{"compound": "near-interface O vacancy in Al2SiO5/GaN(0001)", "system": "1.1 Å into the amorphous Al2SiO5 from interface 2, the N face, (000-1), of GaN against Al2SiO5", "method": "HSE06", "remark": "one site in one model; a metastable level; this method missed its lab check", "+1/0 CTL relative to the GaN VBM [eV]": 1.83}
{"compound": "an O vacancy near the interface of SiO2 on GaN(1-100)", "system": "3.9 Å into the amorphous SiO2 from interface 1, at a site bonded to 2 Si", "method": "r2SCAN", "remark": "one site in one model; a metastable level in HSE06; the same calculation in HSE06 missed its lab check", "+2/+1 CTL relative to the GaN VBM [eV]": 0.81}
{"compound": "Ga_Al near the Al2O3/GaN(0001) interface", "system": "4.8 Å into the amorphous Al2O3 from interface 1, the Ga face, (0001), of GaN against Al2O3, at a site bonded to 4 O", "method": "HISS", "remark": "one site in one model; the same calculation in HSE06 missed its lab check", "0/-2 CTL relative to the GaN VBM [eV]": 3.94}
{"compound": "nitrogen-vacancy–fluorine complex near the interface of HfO2-capped GaN(0001)", "system": "1.5 Å into the GaN from interface 1, the Ga face, (0001), of GaN against HfO2", "method": "HSE06", "remark": "one site in one model; includes a wider rearrangement of the stack; its depth differs with its charge; this method missed its lab check", "+2/0 CTL relative to the GaN VBM [eV]": 2.59}
{"compound": "near-interface N vacancy in Si3N4/GaN(1-100)", "system": "0.5 Å into the GaN from interface 2, at a site bonded to 3 Ga + 1 Si", "method": "TASK", "remark": "one site in one model; one charge is only metastable; the same calculation in HSE06 missed its lab check", "-1/-2 CTL relative to the GaN VBM [eV]": 3.82, "-1/-3 CTL relative to the GaN VBM [eV]": 3.78, "-2/-3 CTL relative to the GaN VBM [eV]": 3.74}
{"compound": "vacant Ga site near the interface of pseudomorphic Al0.5Ga0.5N on GaN(0001)", "system": "4.2 Å into the GaN from interface 2, the N face, (000-1), of GaN against Al0.5Ga0.5N, at a site bonded to 4 N", "method": "r2SCAN", "remark": "one site in one model; one charge is only metastable; the defect moves or rebonds away from this site; the same calculation in HSE06 missed its lab check", "+4/+3 CTL relative to the GaN VBM [eV]": -0.41}
{"compound": "V_N+H defect near the interface of a pseudomorphic Al0.25Ga0.75N film on GaN(0001)", "system": "1.6 Å into the Al0.25Ga0.75N from interface 2, the N face, (000-1), of GaN against Al0.25Ga0.75N", "method": "HISS", "remark": "one site in one model; the passivant doesn't stay bonded at the defect; the same calculation in HSE06 missed its lab check", "+2/0 CTL relative to the GaN VBM [eV]": 2.70}